DFT results

| crystal | space group | system | theory | remark | result |
|---|---|---|---|---|---|
| bare silicon (001) surface with a 2×1 reconstruction | - | band of the antisymmetric C-H stretch of CH3 bonded to Si (2 modes per cell) at the reacting site after the step SiH3CH3(g) → SiH2CH3* + H* (at neighbouring atoms of two dimers in one row (bare Ge and bare Ge)), in-plane cell area of 2.4 nm² | r2SCAN+rVV10 | the product may have lower forms | intensity-weighted mean harmonic frequency 3099 cm^-1; anharmonic wavenumber estimated from a Morse potential 2969 cm^-1; harmonic frequency of the deuterated isotopologue (D replacing H) 2293 cm^-1 |
| α-cristobalite SiO₂(101) with a single-silanol density of 4.9 nm⁻² | - | band of the O-H stretch of hydrogen-bonded OH bonded to Si (the higher in wavenumber of 2 such; one mode per cell) at the reacting site after the step O-H* + Hf(MeCp)2Me(OMe) → O-Hf(MeCp)2(OMe)* + CH4, in-plane cell area of 1.6 nm² | rev-vdW-DF2 | such values missed their lab check in r2SCAN+rVV10; the product may have lower forms | harm. freq. 3378 cm^-1 |
| H-passivated Ge(100)-2×1 surface made up of H–Ge–Ge–H dimers | - | band of the symmetric N-C stretch of CH3 bonded to N (mixed with the rock of CH3 bonded to N; one mode per cell) at the reacting site after the step Ge-H* + SiMe3(NMe2) → Ge-NMe2* + SiHMe3, in-plane cell area of 1.3 nm² | rev-vdW-DF2 | the product may have lower forms | harm. freq. 927 cm^-1 |
| amorphous HfO2 with 6.7 OH per nm² | - | band of the bend of OH bonded to two Hf (the highest in wavenumber of 5 such; one mode per cell), 1.2 nm² cell | PBEsol | such values missed their lab check in r2SCAN+rVV10; one small patch, and a learned potential made the glass | harm. freq. 1293 cm^-1 |
| alpha-Al2O3 | R-3c | interstitial H, charge -1, S6 symmetry, local vibrational mode: the 2nd highest of 2, a bend or wag of H across its bonds to Al and Al, 2-fold degenerate | RPBE at r2SCAN's lattice | - | harm. freq. 1343 cm^-1 |
| β-Si3N4(0001) with 6.0 NH2 and 6.0 NH per nm² | - | gain peak (mostly the N-H stretch of hydrogen-bonded NH bonded to Hf and Si) in the infrared difference spectrum (after less before, reacting groups only, field normal to the surface, 20 cm-1 line width) of the step N-H* + HfCp(NMe2)3 → N-Hf(C5H5)(NMe2)2* + HNMe2, 1.5 nm² cell | r2SCAN+rVV10 | such values missed their lab check in r2SCAN+rVV10; the product may have lower forms | harm. freq. 3339 cm^-1 |